First-principles data

spinel zinc thiochromite (Fd-3m) / DFT-r2SCAN / one-dimensional rms displacement of Zn atoms at 0 K 0.044 Å / one-dimensional rms displacement of Cr atoms at 0 K 0.040 Å / one-dimensional rms displacement of S atoms at 0 K 0.047 Å
Cu2FeSnS4 (I-42m) / DFT-r2SCAN / one-dimensional rms displacement of Cu atoms at 0 K 0.053 Å / one-dimensional rms displacement of Fe atoms at 0 K 0.048 Å / one-dimensional rms displacement of Sn atoms at 0 K 0.039 Å / one-dimensional rms displacement of S atoms at 0 K 0.051 Å
Ba5O13P3 (P6_3/m) / DFT-r2SCAN / one-dimensional rms displacement of Ba atoms at 0 K 0.039 Å / one-dimensional rms displacement of P atoms at 0 K 0.043 Å / one-dimensional rms displacement of O atoms at 0 K 0.069 Å
YTlSe2 (R-3m) / r2SCAN+rVV10 / one-dimensional rms displacement of Tl atoms at 0 K 0.045 Å / one-dimensional rms displacement of Y atoms at 0 K 0.041 Å / one-dimensional rms displacement of Se atoms at 0 K 0.044 Å
SrNiSe2O8 (R-3) / r2SCAN+U / one-dimensional rms displacement of Sr atoms at 0 K 0.050 Å / one-dimensional rms displacement of Ni atoms at 0 K 0.041 Å / one-dimensional rms displacement of Se atoms at 0 K 0.036 Å / one-dimensional rms displacement of O atoms at 0 K 0.062 Å
orthorhombic BeSiN2 (Pna21) / DFT-r2SCAN / one-dimensional rms displacement of Be atoms at 0 K 0.057 Å / one-dimensional rms displacement of Si atoms at 0 K 0.037 Å / one-dimensional rms displacement of N atoms at 0 K 0.046 Å
BaSbBr (P2_1/m) / r2SCAN+rVV10 / one-dimensional rms displacement of Ba atoms at 0 K 0.040 Å / one-dimensional rms displacement of Sb atoms at 0 K 0.041 Å / one-dimensional rms displacement of Br atoms at 0 K 0.050 Å
PdCoZnO4 (Imma) / r2SCAN+U / one-dimensional rms displacement of Zn atoms at 0 K 0.041 Å / one-dimensional rms displacement of Co atoms at 0 K 0.040 Å / one-dimensional rms displacement of Pd atoms at 0 K 0.029 Å / one-dimensional rms displacement of O atoms at 0 K 0.052 Å